pristine W(110) compared with an amorphous Si$_3$N$_4$ surface carrying 4.3 NH$_2$ and 4.3 NH groups per nm², initial uptake of tetrakis(dimethylamido)hafnium after the inhibitor isopropanol (100 Pa; a layer with a one-molecule gap in each cell wherever it stays), at 10 Pa precursor by transition-state theory on r²SCAN+rVV10 (no better than guessing on published processes) (remark: this method missed its lab check on sticking probabilities; first steps on ideal surfaces, not a film's selectivity; one patch of a glass that a learned potential made; the slab has a lower form; this approach missed its lab check on selectivity; uptake on Si3N4 is rough; uptake on W(110) is rough) -> log10[uptake rate on W(110) / uptake rate on Si$_3$N$_4$] at 150 °C -11.2, log10[uptake rate on W(110) / uptake rate on Si$_3$N$_4$] at 250 °C -9.4, log10[uptake rate on W(110) / uptake rate on Si$_3$N$_4$] at 350 °C -8.0